- silver aluminum sulfide (101)/zinc diphosphide (001): r2SCAN+rVV10 work of separation 0.92 J m-2, shortest nearest-neighbor distance across the interface 2.30 Å, interfacial dipole shift 0.70 eV
- 4H silicon carbide (10-10)/zinc fluoride (110): r2SCAN+rVV10 work of separation 2.57 J m-2, shortest nearest-neighbor distance across the interface 1.62 Å, interfacial dipole shift -0.74 eV
- aluminum nitride (10-10)/distrontium germanide (100): r2SCAN+rVV10 work of separation 1.40 J m-2, shortest nearest-neighbor distance across the interface 2.55 Å, interfacial dipole shift 1.21 eV
- P63/mmc La(0001) on Fm-3m Au(111): r2SCAN+rVV10 work of separation 3.07 J m-2, shortest nearest-neighbor distance across the interface 2.94 Å, interfacial contact potential -1.89 eV